Simulation summary

When monoclinic Zr8C3N4 (#12) is calculated with r2SCAN, the resistivity at 300 K is 23.3 μΩ cm. We ran r2SCAN on orthorhombic In4Se3 (#58) and found that its net moment is 0.00 μB per atom. We ran r2SCAN on NbRu4Ga3 (Im-3m) and found that its energy of formation is -0.44 eV per atom. When monoclinic CuCaLiGeS4 (#7) is calculated with a fit to the RPA's screening (on r²SCAN's bands), the inverse range of the screening is 1.23 Å⁻¹.